Computed values

r²SCAN gives B₂CaCoFe [I4̄m2] a theoretical band gap Eg of 0.0 eV.

r²SCAN gives Ni₃SiW₂ [Amm2] a resistivity–mean free path product along the worst axis of 25.6 ×10⁻¹⁶ Ω m² and a current spin polarization of 27 %.

r2SCAN+U predicts that I₆NaPuTl₂ [R3] has a width of the fully spin-polarized energy window below the VBM of 0.20 eV and a spin splitting between the conduction band edges of 1.74 eV.

r²SCAN gives Ag₂InY₆ [Immm] an occupation n_5p per In atom of 2.7 and an EF-referenced center of mass of the occupied In 5p partial DOS of -1.77 eV.